[r2SCAN meta-GGA] Li4P2S6 (space group P-3m1): dE_g/dP = -5.7 meV/GPa, theoretical ∂Eg/∂(ln V) = 0.21 eV, theoretical V(∂Eg^dir/∂V) = -0.06 eV, bulk modulus (K) = 36.6 GPa
[HSE06 hybrid DFT] RuIrF6 (space group R-3): theoretical band gap Eg = 2.46 eV
[r2SCAN meta-GGA] KCuHF6 (space group P1): electron band mass = 15.00 m_0
[r2SCAN meta-GGA] HfNb4Mn5 (space group P4/mmm): DOS at the Fermi level = 0.33 per eV per atom
[r²SCAN+U] Ba3CoSb2O9 (space group P-3m1): density-of-states mass of conduction electrons = 0.25 m_0, NC (300 K) = 3.1e+18 cm^-3, ΔE to next CB (same spin) = 2.34 eV, mh = 8.0 m_0, DOS effective mass m*_DOS (holes) = 9.1 m_0, effective density of states in the valence band at 300 K = 6.9e+20 cm^-3
[r²SCAN+rVV10] C22H26CuF6N6O2Si (space group P-1): n(F 2p) per atom summed over filled states = 5.7, mean energy of the filled fluorine 2p states measured from the valence band edge = -3.99 eV
[r2SCAN meta-GGA] YbPdIn (space group P-62m): shear modulus of elasticity = 26.7 GPa, E = 71.9 GPa, ν = 0.35, D_calc = 10 g/cm3, bulk modulus (K) = 78.5 GPa, AU = 0.84
[r²SCAN+rVV10] Hg2SeBrCl (space group C2/m): energy above the convex hull = 56 meV per atom, cohesive energy per atom = 1.91 eV per atom, D_calc = 6.73 g/cm3, formation energy with SOC = -0.518 eV per atom